First-principles data

With r2SCAN+rVV10, we obtain for the cubic Cu(100)/tetragonal ZnIn2Se4(100) interface (remark: this method failed a lab check: work of separation) a work of separation of 1.23 J/m².
Calculations on the orthorhombic CuSe2(010)/rhombohedral Bi2Te3(0001) interface with r2SCAN+rVV10 (remark: this method failed a lab check: work of separation) yield a work of separation of 0.312 J/m².
Calculations on the orthorhombic HfSi2(010)/orthorhombic NiSi(001) interface, fit 2 with r2SCAN+rVV10 yield a work of separation of 3.34 J/m², a shortest distance across of 2.24 Å and a contact potential of -1.13 eV.
With r2SCAN+rVV10, we obtain for the hexagonal Ti2AlN(0001)/trigonal Ti6O(0001) interface a work of separation of 4.88 J/m², a shortest distance across of 2.93 Å and a contact potential of 0.216 eV.
Calculations on I4/mmm In(001) on P4/nmm BaHCl(001) with r2SCAN+rVV10 (remark: this method failed a lab check: work of separation) yield a work of separation of 0.269 J/m².
Calculations on the cubic Na(110)/orthorhombic Ag3Sn(100) interface, fit 2 with r2SCAN+rVV10 yield a work of separation of 1.08 J/m², a shortest distance across of 2.80 Å and a contact potential of -1.61 eV.
Calculations on N-terminated Ta2N(−12−11) covered by Ta(110) with r2SCAN+rVV10 yield a work of separation of 4.62 J/m², a work of adhesion (at most twice the metal's surface energy) of 4.62 J/m², a contact angle of 52.1 degrees and a spacing of 1.24 Å.
With r2SCAN+rVV10, we obtain for the cubic Si(110)/tetragonal AgInTe2(110) interface a work of separation of 1.35 J/m², a shortest distance across of 2.47 Å and an interface dipole of 0.395 eV.
With r2SCAN+rVV10, we obtain for the cubic TbZn(111)/TiSi2(010) (Fddd) interface a work of separation of 3.48 J/m², a shortest distance across of 2.83 Å and a contact potential of -2.15 eV.
With r2SCAN+rVV10, we obtain for the cubic Pt(111)/cubic Ta(110) interface a work of separation of 5.97 J/m², a shortest distance across of 2.53 Å and a contact potential of 0.733 eV.
Calculations on the orthorhombic BaSiO3(001)/hexagonal MoS2(0001) interface with r2SCAN+rVV10 yield a work of separation of 0.340 J/m², a shortest distance across of 2.98 Å and an interface dipole of -0.479 eV.
Calculations on the rhombohedral BaSiF6(11-20)/tetragonal CuAlS2(101) interface with r2SCAN+rVV10 yield a work of separation of 0.393 J/m², a shortest distance across of 1.80 Å and an interface dipole of -1.31 eV.
Calculations on the cubic Au(111)/hexagonal CdSe(0001)A interface with r2SCAN+rVV10 (remark: this method failed a lab check: work of separation) yield a work of separation of 0.828 J/m².
With r2SCAN+rVV10, we obtain for the tetragonal LaOF(100)/tetragonal CuGaS2(101) interface a work of separation of 1.02 J/m², a shortest distance across of 1.85 Å and an interface dipole of -2.66 eV.
Calculations on I4/mmm Ba2PbO4(001) on P4/nmm BiOCl(001) with r2SCAN+rVV10 yield a work of separation of 0.285 J/m², a shortest distance across of 3.13 Å and an interface dipole of -0.645 eV.
With r2SCAN+rVV10, we obtain for the hexagonal Zr3Al3C5(0001)/tetragonal SrHCl(001) interface, fit 2 (remark: this method failed a lab check: work of separation) a work of separation of 0.576 J/m².
With r2SCAN+rVV10, we obtain for the monoclinic LaNbO4(22-1)/tetragonal SrMoO4(112) interface a work of separation of 1.86 J/m², a shortest distance across of 2.51 Å and an interface dipole of 0.193 eV.
Calculations on the cubic Na(110)/monoclinic NbSb2(001) interface with r2SCAN+rVV10 yield a work of separation of 1.60 J/m², a shortest distance across of 3.01 Å and a contact potential of -1.79 eV.
Calculations on the trigonal Ag2BaS2(10-11)/trigonal Mg3Sb2(01-11) interface, fit 2 with r2SCAN+rVV10 yield a work of separation of 0.600 J/m², a shortest distance across of 2.48 Å and an interface dipole of -1.52 eV.
Calculations on Fm-3m Al(111) on Fd-3m LiZn(111) with r2SCAN+rVV10 yield a work of separation of 1.27 J/m², a shortest distance across of 2.56 Å and a contact potential of 1.15 eV.
Calculations on the tetragonal Hf5Te4(100)/orthorhombic AlInN2(100) [wurtzite (11-20)] interface with r2SCAN+rVV10 (remark: this method failed a lab check: work of separation) yield a work of separation of 0.679 J/m².
Calculations on the orthorhombic BaCu4S3(010)/orthorhombic RuAl2(101) interface with r2SCAN+rVV10 yield a work of separation of 1.22 J/m², a shortest distance across of 2.43 Å and an interface dipole of -1.86 eV.
Calculations on P4/mmm MnPt(110) on P6/mmm YCu5(10-10) with r2SCAN+rVV10 yield a work of separation of 3.24 J/m², a shortest distance across of 2.52 Å and a contact potential of 1.18 eV.
With r2SCAN+rVV10, we obtain for MgF2(101) covered by Ag(111) (remark: this method failed a lab check: a work of adhesion's change between two substrates) a work of separation of 0.440 J/m², a work of adhesion (at most twice the metal's surface energy) of 0.438 J/m² and a contact angle of 130 degrees.